compound	symmetry	functional	cell volume per atom [Å³/atom]
monoclinic Fe2Co5NiPd4	Cm, No. 8	PBEsol	12.1
monoclinic Ca2GdYLi4Pb4	C2/m, No. 12	PBEsol	24.4